DFT results

SevenNet-0 (machine-learned potential) predicts that Zr<sub>3</sub>IrCo<sub>2</sub> (P-3m1) (remark: without LO-TO splitting) has a highest optical phonon frequency at Γ of 163 cm^-1.
DFT (PBEsol) gives CoAg<sub>8</sub> (I4/mmm) an average DOS within approximately ±0.2 eV of the Fermi level of 0.602 states/eV per atom, a spin polarization ratio near the Fermi energy of -55.74 % and a maximum site-projected spin moment of 1.682 μB.
DFT (r2SCAN) predicts that InB<sub>3</sub>AsPSb<sub>2</sub> (I2<sub>1</sub>2<sub>1</sub>2<sub>1</sub>) has an E<sub>f</sub> of 0.19 eV per atom.
AM05 gives ZrTi<sub>2</sub>Nb<sub>6</sub> (C2/m) a calculated bandgap energy of 0.00 eV.
CHGNet 0.3.0 (machine-learned potential) predicts that ordered PuAs<sub>0.75</sub>P<sub>0.25</sub> (Pm-3m) (+0.5% biaxial strain in the (001) plane) has a volume of 24.2 Å³ per atom.
DFT (r2SCAN) gives CoPd5Si3 (I-4m2) (remark: without LO-TO splitting) a highest optical phonon frequency at Γ of 377 cm^-1.
DFT (PBEsol) predicts that La2IrO5 (I4/m) (+1.6% biaxial strain in the (100) plane) has a volume of 14.7 Å³ per atom.
DFT (PBEsol) gives RbYbSe2 (P63/mmc) a C33 of 75.00 GPa, a C44 of 25.11 GPa, a polycrystalline Poisson's ratio ν (Hill average) of 0.244, an aggregate compressional wave velocity V<sub>P</sub> of 3.509 km s⁻¹, a polycrystalline transverse sound velocity of 2.041 km s⁻¹ and an elastic-constant Debye temperature T<sub>D</sub> of 220.5 K.